PBEsol predicts that Cu substituting for Zn (site 2 of 3) in Hg3Zn3STe5 in P3m1 (16.7% Cu) has a computed E$_{gap}$ (HOMO-LUMO) of 0.000 eV.

optB88-vdW gives ordered Cd$_{0.2}$Hg$_{0.8}$Te in No. 22 a computed E$_{gap}$ (HOMO-LUMO) of 0.000 eV.

r²SCAN gives Hg3S2Te in P3m1 a computed E$_{gap}$ (HOMO-LUMO) of 0.000 eV.

GFN1-xTB (tight binding) gives $\mathrm{Bi_{Si}}$ in ordered Ge$_{0.8}$Si$_{0.2}$ in No. 119 (1 in 6) a computed E$_{gap}$ (HOMO-LUMO) of 0.000 eV.

LDA gives $\mathrm{As_{Se}}$ in Ga$_3$InS$_3$Se in No. 156 (1 in 4) a computed E$_{gap}$ (HOMO-LUMO) of 0.000 eV.

PBE gives $\mathrm{Se_{As}}$ (site 2 of 2) in As$_2$Ga$_5$In$_2$P$_5$ in No. 160 (25% Se) a computed E$_{gap}$ (HOMO-LUMO) of 0.000 eV.

HSE06@PBE gives sodium nitrite in No. 44 a computed E$_{gap}$ (HOMO-LUMO) of 4.347 eV.

PBE+D3(BJ) predicts that BiSb3Te6 in P1 has a computed E$_{gap}$ (HOMO-LUMO) of 0.025 eV.